DFT results

Crystal & Symmetry & Case & Theory & Remark & Result \\
\hline
α-cristobalite SiO2(101) surface with 4.9 single silanol groups per nm² & - & C atom (in C7H12HfNO2; bonded to H, 2 C and Hf; one of 5 alike) of the adsorbed product of the step O-Hf(C5H5)(NMe2)2* + H2O2 → O-Hf(C5H5)(NMe2)(OOH)* + HNMe2 (earlier: HfCp(NMe2)3 binds at O-H and loses NMe2 as HNMe2), 0.61 nm⁻² coverage & PBEsol ΔSCF on r2SCAN+rVV10 geometries & not checked against measurements; the product may have lower forms & core-level C 1s binding-energy shift (relative to C bonded to H, 2 C and Hf in gaseous HfCp(NMe2)3) 0.06 eV \\
amorphous Si3N4 with 4.3 NH2 and 4.3 NH per nm² & - & reaction [C4H10N]H* + RuO4 → [C4H10N]ORuO2(OH)* at a full inhibitor layer of butylamine (bound by BuNH2 → C4H11N*; 1.7 per nm²), 1.16 nm² cell, gas at 10 Pa & transition-state theory on r2SCAN+rVV10 & not checked against measurements; its edge-sharing tetrahedra may be unusually reactive; one patch of a glass that a learned potential made; the adsorbed precursor is ionized, so this holds only at about one per cell; the slab has a lower form; with estimated vibrations & Arrhenius activation energy of the reaction from the adsorbed state (250 °C) 0.83 eV; log10 of the prefactor of the reaction from the adsorbed state in s⁻¹ (250 °C) 11.3; log10 of the rate constant of the reaction from the adsorbed state in s⁻¹ (250 °C) 3.4 \\
e + SnH(OH)3 → H + Sn(OH)3+ + 2e (dissociative ionization, gas phase) & - & - & r2SCAN-D4//ωB97X-D3(BJ) & not checked against measurements & thermochemical threshold energy at 0 K 11.01 eV \\
the gas-phase reaction Sc(tBu)3 → ScH(tBu)2 + Me2C=CH2 & - & - & transition-state theory on ωB97M-V//PBE0-D3(BJ) & not checked against measurements; the saddle lies below the separated products & log10 of the high-pressure rate constant in s⁻¹ (200 °C) 5.3; log10 of the high-pressure rate constant in s⁻¹ (300 °C) 6.7; log10 of the high-pressure rate constant in s⁻¹ (400 °C) 7.7 \\
initially bare bixbyite-type Y2O3(111) after O → 2 Cl exchange at 3.1 O sites per nm² & - & A = 1.94 nm² per surface cell & r2SCAN+rVV10 & a rebuilt layer, which a real surface needn't reach; from a provisional projection & mean ICOHP of the intact back bonds to O before the modification (surface Y bonded to 2 Cl of the added atoms) -3.76 eV; mean ICOHP of the intact back bonds to O after the modification (surface Y bonded to 2 Cl of the added atoms) -3.78 eV \\
P42/nmc-phase ZrO2 with 6.25% Al and 3.12% Si cation substitution, compensated by vacancies on 1.56% of the O sites & - & no applied stress, one SQS realization with cell contents Zr29Al2SiO63 & r2SCAN+rVV10 & the tetragonal cell is distorted, and is tetragonal only on average & density 5.832 g/cm³ \\
m-HfO2 & - & vacant hafnium site, M_tot = 1 μ_B at q = -1, M_tot = 0 μ_B at q = -2, metastable state at q = -1 & HSE06 & one charge is never the lowest (negative U) & transition level above valence band (-1/-2) 2.04 eV; transition level below conduction band (-1/-2) 3.68 eV \\
the gas-phase reaction BiH2(OtBu) → BiH + tBuOH & - & - & transition-state theory on r2SCAN-D4//PBE0-D3(BJ) & not checked against measurements; the products need a change of spin & log10 of the high-pressure rate constant in s⁻¹ (200 °C) -2.1; log10 of the high-pressure rate constant in s⁻¹ (300 °C) 0.6; log10 of the high-pressure rate constant in s⁻¹ (400 °C) 2.5 \\
monoclinic ZrO2 & - & rhenium dopant on a zirconium site, total magnetic moment 0 μB for q = +3 and 1 μB for q = +2 & r2SCAN & such energies were too low in their lab check & vertical emission energy if radiative (electron capture at charge +3) 2.40 eV; vertical photoionization energy (electron release from charge +2) 3.96 eV \\
Me-amd adsorbed on Al/Ni-terminated NiAl(110) precovered with 4.3 CN per nm² & - & 0.94 nm² cell, Me-amd: N,N'-dimethylacetamidinate & RPBE//rev-vdW-DF2 & the same calculation in rev-vdW-DF2 missed its lab check on clean surfaces; the layer rearranges into a higher form than its reference, and a lower one may exist; the search may have missed a lower arrangement of the layer & formation energy (against CH4(g), NH3(g) and H2(g)) 4.80 eV; change in adsorption energy from the clean surface (positive if weaker) -0.26 eV \\
gaseous [NbMe5]2 & - & - & PBE0-D3(BJ) & - & shortest Nb-C distance (centre to ligand) 2.142 Å; longest Nb-C distance (centre to ligand) 2.163 Å; intrinsic atomic orbital charge on the central Nb 1.46 e; Bader charge on the central Nb 2.15 e; distance between the two central atoms 5.711 Å \\
WC & P-6m2, #187 & WC-type, uniaxial tension along [2-1-10], other stress components relaxed & PBEsol & not checked against measurements & engineering tensile strain at the peak stress 22.5 % \\
ordered Hf0.5Zr0.5O2 & Pc, #7 & magnesium dopant on a hafnium site, polar orthorhombic phase, Hf and Zr in alternate (001) planes, charge -1, spin 1/2, about C1 symmetry, nucleus: Mg with 6 O at 2.10 to 2.21 Å, part of the defect, 2.11 Å from the atom with the most spin & DD-PBE0 on HSE06 geometries & - & quadrupole coupling eQVzz/h of ²⁵Mg 4.72 MHz; net spin on the atom (in its Voronoi cell) -0.004 electrons \\
Al(N(CH3)2)3(ad) + TiF4(ad) → Al(N(CH3)2)3F(ad) + TiF3(ad) on γ-TiAl(110) (Al-terminated) & - & - & harmonic transition-state theory on optB88-vdW//rev-vdW-DF2 & the same calculation in rev-vdW-DF2 missed its lab check on barriers & log10 of the forward rate constant in s⁻¹ (200 °C, per site at unit coverages) 1.0; log10 of the forward rate constant in s⁻¹ (300 °C, per site at unit coverages) 3.2; log10 of the forward rate constant in s⁻¹ (400 °C, per site at unit coverages) 4.8; log10 of the backward rate constant in s⁻¹ (300 °C, per site at unit coverages) 9.0 \\
gas-phase reaction WOCl4 + HF → WOFCl3 + HCl & - & - & transition-state theory on ωB97M(2)//PBE0-D3(BJ) & not checked against measurements; the barrier from the reactants' complex may be much higher & log10 of the rate per molecule in s⁻¹ under 100 Pa of the co-reactant (200 °C) 0.1; log10 of the rate per molecule in s⁻¹ under 100 Pa of the co-reactant (300 °C) 0.6; log10 of the rate per molecule in s⁻¹ under 100 Pa of the co-reactant (400 °C) 1.0 \\
the gas-phase reaction IrH(CO)4 → IrH(CO)3 + CO & - & - & a collision-limit estimate on ωB97M(2)//PBE0-D3(BJ) with Lindemann falloff & not checked against measurements & log10 of an upper bound on the rate constant in s⁻¹ (300 °C, in 100 Pa of N2) 5.0 \\
GaSc3C & Pm-3m, #221 & crystal structure from r2SCAN & r2SCAN & its Fermi surface is small, so slight doping could change this greatly & ballistic conductance per area (across the (001) plane) 0.0317 ×10¹⁵ S/m²; ballistic conductance per area (across the (110) plane) 0.0287 ×10¹⁵ S/m²; ballistic conductance per area (across the (111) plane) 0.0293 ×10¹⁵ S/m² \\
neutral Co atom interacting with a neutral Ni atom in vacuum & - & lowest electronic state found, relative to the separated-atom limit & scalar-relativistic ωB97M-V & not checked against measurements & interaction energy (2 Å apart) -0.861 eV \\
antiperovskite AlLa3C & - & crystal structure from r2SCAN & r2SCAN + Boltzmann transport with a constant relaxation time & this method missed its lab check on Hall coefficients for a constant mean free path & ordinary weak-field Hall coefficient at 295 K (negative if electron-like) 9.55 ×10⁻¹⁰ m³/C \\
H in an interstitial site at the Si-terminated CoSi2(111)–Ti(0001) coincidence boundary & - & one solute atom per 0.86 nm², with Ti strained -2.2% and -2.2% to fit a 7:12 surface-cell match at 10.9° rotation & RPBE & the same calculation in r2SCAN missed its lab check; an idealized interface, with no sites tried inside the Ti; the partner has distorted; the fracture surfaces are metastable; the interface was relaxed in a higher electronic state; the conductor would break within itself first & Rice-Wang change in the work of separation per solute atom (negative if embrittling) (solute on the CoSi2 fracture surface) 0.32 eV \\
the aqueous cleavage of the Si-N bond of Si(NH2)3-N(SiH3)2 (a cluster model of silicon nitride) by H2F3⁻ & - & 3 further explicit waters, etchant at 1 mol/L, associative path & ωB97M-V/C-PCM//B3LYP-D4 & this method missed its lab check; in ωB97M-V/SMD it lies below a neighboring minimum, so is no barrier from that side & Gibbs energy of the second transition state relative to the separated reactants (H transfer, 25 °C) 22.6 kJ/mol \\
phosphosilicate glass (PSG) with P:Si = 1:8 (Si32P4O74 model) & - & reaction Si-O + HF → Si-F + H-O of one molecule with one Si-O bond, single reaction site picked for a low TS: breaking bond 1.6 Å, first shell of attacked Si 4 O, first shell of leaving O 2 Si, angle at leaving atom 147° & r2SCAN+rVV10 & the glass is a bond-switching model & calculated gap of the cell at Γ (before the molecule comes) 5.85 eV \\
bare RuAl(110) & - & surface Ru atom (bonded to 6 Al and 4 Ru, and to 2 C of the adsorbate; 0.2 Å above the adsorbate-free surface's top heavy atom) beside intact adsorbed Mo(CO)6, coverage 1.00 per nm² & RPBE ΔSCF on r2SCAN+rVV10 geometries & its lab check passed, but had no case like this; its calibration, in a metal, may not carry over; at best metastable, as a reacted form is lower & core-level Ru 3d5/2 binding energy (from the Fermi level, calibrated to one measured line) 279.20 eV \\
CH adsorbate on TaSi2(10-12), Si-terminated & - & - & rev-vdW-DF2 & this method missed its lab check & formation energy (against CH4(g) and H2(g)) 0.72 eV \\
the gas-phase dissociation EtCpH → C5H5 (SMILES [C]1=CC=CC1) + C2H5 & - & parent molecule: 1-ethylcyclopentadiene & ωB97M-V//ωB97X-D3(BJ) & not checked against measurements & bond dissociation energy at 0 K 4.56 eV \\
clean ruthenium (0001) surface & - & trichloro(cyclopentadienyl)hafnium adsorbed on a full inhibitor layer of bis(dimethylamino)dimethylsilane (bound by SiMe2(NMe2)2 → SiC6H17N2* + ½ H2; 1.9 per nm²), slab cell with a surface area of 1.57 nm² & transition-state theory on r2SCAN+rVV10 & not checked against measurements; with estimated vibrations & log10 of the rate constant of molecular desorption in s⁻¹ (150 °C) 12.0 \\
single H2O inserted into amorphous In-Ga-Zn oxide (3:1:1 cation ratio) as an intact molecule or an OH pair & - & mean over sites next to voids & HSE06 (relaxed in HSE06) & a learned potential made the glass; not checked against measurements, and a related check on crystals missed & energy as two hydroxyls less that as the whole molecule -0.48 eV \\
t-phase Hf0.5Zr0.5O2 (P42/nmc) with 6.25% Ga (cation-site basis) and 1.56% compensating O vacancies (O-site basis) & - & epitaxially strained to the (111) plane of the polar phase at -1% biaxial strain, in its own lowest-energy orientation, single Hf15Zr15Ga2O63 SQS & r2SCAN+rVV10 & the tetragonal cell is distorted, and is tetragonal only on average & volume per cation site 33.18 Å³; mean in-plane stress (positive if tensile) 0.0 GPa \\
clean TiN (100) facet & - & reaction MoO2Cl2 → MoO2Cl* + Cl* at a full inhibitor layer of acetylacetone (enol) (bound by Hacac → C5H7O2* + ½ H2; 3.4 per nm²), less one molecule per cell,, slab cell with a surface area of 1.78 nm² & r2SCAN+rVV10 & not checked against measurements & reaction energy (from the separated reactants to the adsorbed products) -3.81 eV \\
gas-phase dissociative electron attachment e⁻ + MoCpH → MoCp + H⁻ & - & - & r2SCAN-D4//ωB97X-D3(BJ) & not checked against measurements; a ground state's spin is unsure & thermochemical threshold energy at 0 K 2.30 eV \\
gas-phase dissociative electron attachment e⁻ + EtC≡CEt → CH3CH2CCCH2CH2⁻ + H & - & parent molecule: 3-hexyne & ωB97M-V//ωB97X-D3(BJ) & not checked against measurements & thermochemical threshold energy at 0 K 4.15 eV \\
amorphous InGaZnO_x (In/Ga/Zn molar ratio 2/1/3) & - & O atom (neighbours Ga at 1.77 Å (which has 4 O), Zn at 1.88 Å (4 O), Zn at 1.97 Å (4 O)), no defects, quench #2 & r2SCAN ΔSCF & not checked against measurements; a learned potential made the glass & core-level O 1s binding-energy shift (relative to its element's mean in the defect-free film) -0.11 eV \\